{"compound": "HfTi₂IrAu₂Al₃", "space_group": "Amm2, No. 38", "method": "DFT-r2SCAN", "states at Fermi level with spin-orbit coupling [per eV per atom]": 0.53}
{"compound": "rubidium zinc indium bromide (RbZnInBr₄)", "space_group": "P2₁/m, No. 11", "method": "r2SCAN+rVV10 shifted to the HSE06 gap", "refractive index at long wavelengths": 1.94, "electronic permittivity": 3.76, "refractive index at 589 nm": 2.01, "birefringence at long wavelengths": 0.056, "birefringence at 589 nm": 0.068, "Abbe number": 19}